Calculated properties

Na₂AlBS₄ (C2/c) | r2SCAN+rVV10 | average volume per atom 18.9 Å³ per atom
YAg₄ (I4/m) | DFT-LDA | average volume per atom 17.9 Å³ per atom